formula  space group  system  theory  remark  result
amorphous multicomponent oxide with In, Ga and Zn cations in a mole ratio of 5:1:6  -  metal atom (of those within 4 Å) whose 1s level changes most at an O vacancy (charge +2)  LAK ΔSCF on r2SCAN geometries  not checked against measurements; a learned potential made the glass; without the cell's charged background, about 0.2 eV higher per unit of positive charge; some sites aren't minima in HSE06; some sites include a lasting rearrangement of the glass  In 3d XPS binding-energy shift from the element's average in the defect-free film (mean over 8 In-occupied sites) 0.32 eV; lowest shift in In 3d core-electron binding energy (ΔCEBE) among 8 indium sites, measured from the indium mean in the defect-free film -0.01 eV; In 3d core-level binding energy shift relative to the In average in the defect-free film (maximum over 8 sites where the atom is In) 0.52 eV; mean In 3d core-level binding-energy shift over the 4 sites bonded to 4 O (relative to the In mean in the defect-free film) 0.36 eV; mean In 3d core-level binding-energy shift over the 3 sites bonded to 5 O (relative to the In mean in the defect-free film) 0.31 eV
anatase TiO2  -  (112) film at +2% biaxial strain, space group C2/c  LDA  not checked against measurements  ΔE_strain relative to the unstrained structure 19.1 meV per formula unit; mean in-plane stress (positive for tension) 4.5 GPa
NiSi2  Fm-3m, cubic  unsupported 0.62-nm-thick nanosheet with (111) faces, made, 6 atomic layers, both faces Si-terminated and cut 0.78 Å above the next Ni layer, with 8 O atoms/nm² adsorbed in an ordered layer on the top face, 300 K, current along [10-1]  RPBE on rescaled r2SCAN geometries  not checked against measurements  ballistic Landauer conductance per width 3.63 G₀/nm; specific ballistic conductance Gb/A 0.445 ×10¹⁵ S/m²; conductance per unit cross section relative to bulk in the ballistic limit 0.748; conductivity relative to bulk at the same constant relaxation time 0.639
wurtzite GaN with 16.7% Sc on the cation sublattice  -  stress-free, one quasi-random Ga40Sc8N48 cell, single domain  r2SCAN+rVV10  not checked against measurements  piezoelectric constant e33 1.21 C/m²; piezoelectric constant e31 -0.50 C/m²; piezoelectric constant e15 -0.29 C/m²; e31,f -0.95 C/m²
COOH* → CO2* + H* on N/Ti-terminated TiN(100)  -  -  rev-vdW-DF2  not checked against measurements  reaction energy relative to isolated adsorbed species, without coadsorbate interactions 0.00 eV
(Mg, Si) co-doped layered hexagonal AlN with 16.7% Mg and 16.7% Si on the cation sites, layers held flat  -  stress-free, one quasi-random Al32Mg8Si8N48 cell  HSE06 on r2SCAN+rVV10 geometries  not checked against measurements  VBO vs. wurtzite phase, anion-site alignment 0.34 eV; ΔEc relative to wurtzite (anion-aligned) 0.21 eV
one Ni atom on free-standing monolayer 1H-MoS2 with a 21.8° tilt boundary of pentagons and heptagons, with S-S bonds  -  -  RPBE on r2SCAN+rVV10 geometries  not checked against measurements; leaving the opening costs more  ΔE‡ for passage through the sheet from the most stable site 1.20 eV
B in place of one Al atom 4.9 Å below the Al/Sc-terminated Al3Sc(111) surface  -  -  r2SCAN+rVV10 on rescaled rev-vdW-DF2 geometries  the same calculation in rev-vdW-DF2 missed its lab check on pure metals  substitution energy E_sub with BH3 gas minus 3/2 H2 as the B reservoir and solid Al as the Al reservoir 1.14 eV